- Sn₂SrF₆ in C2/c, no. 15: HSE06 calculated smallest direct band-gap energy Eg,dir 4.68 eV, calculated energy gap including spin-orbit interaction 4.62 eV, calculated Eg^dir (with SOC) 4.67 eV
- AlAu₂Mg in P6₃/mmc, no. 194: r2SCAN average partial charge on magnesium by Bader partitioning 1.64 e, average partial charge on gold by Bader partitioning -1.71 e, average partial charge on aluminum by Bader partitioning 1.78 e
- TeO2F2 in P4/mmm: HSE06 calculated bandgap energy 2.14 eV
- PtYGe in Pnma, no. 62: r2SCAN germanium 4p occupation number per atom 3.0, band center ε_4p − EF of occupied Ge states -3.30 eV
- V5O6(BO3) in Cmc21: HSE06 magnitude of the largest V magnetic moment within atomic spheres 1.52 μ_B
- KAuI2Br2 in P21/c: r2SCAN+rVV10 average Bader volume per K atom 23.5 Å^3, average Bader volume per Au atom 23.0 Å^3, average Bader volume per I atom 43.8 Å^3, average Bader volume per Br atom 36.6 Å^3
- YPdGa in Pnma: r2SCAN average Bader volume per Y atom 15.6 Å^3, average Bader volume per Pd atom 24.4 Å^3, average Bader volume per Ga atom 18.8 Å^3
- fluoro-tremolite Mg₅Ca₂Si₈O₂₂F₂: r2SCAN electron m* at 8° relative to the a–b plane normal 0.46 m0, electron effective mass along [010] 0.48 m0, electron effective mass along a direction 8° from [100] 0.51 m0
- PdIrLa₄Te₂ in P2/m, no. 10, Mössbauer signal from 193Ir nuclei: r2SCAN+rVV10 Ir Mössbauer isomer shift with respect to iridium metal 3.68 mm/s
- Ga₆MgSr₁₂ in Im3̄, no. 204: r2SCAN μ_Mg -0.42 μ_B
- SnSrS₃ in R3̄, no. 148: r2SCAN+rVV10 average partial charge on strontium by Bader partitioning 1.55 e, average partial charge on tin by Bader partitioning 1.74 e, average partial charge on sulfur by Bader partitioning -1.10 e
- Rh₅NbSc₂ in Pbam, no. 55: r2SCAN worst-axis resistivity scaling figure of merit ρ0 × λ 23.0 ×10⁻¹⁶ Ω m²